- BaPd2BiSb in P21/m: r2SCAN+rVV10 density 9.04 g/cm³, energy above competing phases -13 meV/atom, cohesive energy 4.10 eV/atom, states at Fermi level 0.48 per eV per atom